N_O with added H near the a-Al2O3/a-InGaZnO4 interface, 2.7 Å deep in a-Al2O3, measured from interface 1 / r2SCAN (remark: one site in one model; a metastable level in HSE06; the glass itself may hold the carrier; the same calculation in HSE06 missed its lab check) / thermodynamic charge-state transition energy (+1/0) measured from the valence band top of amorphous InGaZnO4: 0.27 eV
N_O near the a-SiO2/a-InGaZnO4 interface, site with 1 Ga, 1 In and 2 Zn neighbors in amorphous InGaZnO4, 3.0 Å away from interface 1 / HSE06 (remark: one site in one model; a metastable level; the glass itself may hold the carrier; includes a wider rearrangement of the stack; not converged with the cell's size; an unsure charge correction; its depth differs with its charge; this method missed its lab check) / thermodynamic charge-state transition energy (+3/+2) measured from the valence band top of amorphous InGaZnO4: 2.58 eV / trap level (+3/+2) below EC of a-InGaZnO4: 0.04 eV / thermodynamic charge-state transition energy (+3/+2) measured from the valence band top of amorphous SiO2: 2.95 eV / trap level (+3/+2) below EC of a-SiO2: 4.52 eV